{"formula": "NbPt6Sn", "sg": "P4/mmm", "xc": "GGA-PBEsol", "single-crystal elastic constant C33 [GPa]": 329.7, "single-crystal elastic constant C44 [GPa]": 68.18, "polycrystalline Poisson's ratio ν (Hill average)": 0.357, "polycrystalline longitudinal sound velocity [km/s]": 4.369, "polycrystalline transverse sound velocity [km/s]": 2.060, "Debye temperature from elastic constants [K]": 275.1}
{"formula": "Hg4SnSe5", "sg": "I4/mmm", "xc": "GGA-PBEsol", "single-crystal elastic constant C33 [GPa]": 101.2, "single-crystal elastic constant C44 [GPa]": 19.72, "polycrystalline Poisson's ratio ν (Hill average)": 0.343, "polycrystalline longitudinal sound velocity [km/s]": 3.276, "polycrystalline transverse sound velocity [km/s]": 1.600, "Debye temperature from elastic constants [K]": 187.3}
{"formula": "Sc2ZnHfO6", "sg": "R3", "xc": "LDA+U", "single-crystal elastic constant C33 [GPa]": 254.0, "single-crystal elastic constant C44 [GPa]": 66.39, "polycrystalline Poisson's ratio ν (Hill average)": 0.334, "polycrystalline longitudinal sound velocity [km/s]": 6.700, "polycrystalline transverse sound velocity [km/s]": 3.344, "Debye temperature from elastic constants [K]": 499.2}
{"formula": "LaPt5Al2", "sg": "I4/mmm", "xc": "GGA-PBEsol", "single-crystal elastic constant C33 [GPa]": 228.4, "single-crystal elastic constant C44 [GPa]": 59.74, "polycrystalline Poisson's ratio ν (Hill average)": 0.367, "polycrystalline longitudinal sound velocity [km/s]": 4.048, "polycrystalline transverse sound velocity [km/s]": 1.856, "Debye temperature from elastic constants [K]": 245.7}
{"formula": "chalcopyrite BeSnAs2", "xc": "GGA-PBEsol", "single-crystal elastic constant C33 [GPa]": 108.1, "single-crystal elastic constant C44 [GPa]": 52.44, "polycrystalline Poisson's ratio ν (Hill average)": 0.238, "polycrystalline longitudinal sound velocity [km/s]": 4.856, "polycrystalline transverse sound velocity [km/s]": 2.849, "Debye temperature from elastic constants [K]": 335.7}
{"formula": "Pb4SSe2Te", "sg": "R3m", "xc": "GGA-PBEsol", "single-crystal elastic constant C33 [GPa]": 74.60, "single-crystal elastic constant C44 [GPa]": 47.86, "polycrystalline Poisson's ratio ν (Hill average)": 0.263, "polycrystalline longitudinal sound velocity [km/s]": 3.348, "polycrystalline transverse sound velocity [km/s]": 1.899, "Debye temperature from elastic constants [K]": 205.0}
{"formula": "YPt3Ge", "sg": "P4mm", "xc": "HSE", "single-crystal elastic constant C33 [GPa]": 211.2, "single-crystal elastic constant C44 [GPa]": 42.59, "polycrystalline Poisson's ratio ν (Hill average)": 0.315, "polycrystalline longitudinal sound velocity [km/s]": 3.993, "polycrystalline transverse sound velocity [km/s]": 2.077, "Debye temperature from elastic constants [K]": 261.4}
{"formula": "Hf4SiP", "sg": "I422", "xc": "GGA-PBEsol", "single-crystal elastic constant C33 [GPa]": 284.1, "single-crystal elastic constant C44 [GPa]": 130.3, "ħω_p (directional average) [eV]": 3.655, "free-carrier plasma energy in the ab plane [eV]": 2.208, "Drude ħω_p (c-axis component) [eV]": 5.507, "bulk resistivity × MFP, directional mean [10⁻¹⁶ Ω m²]": 20.81}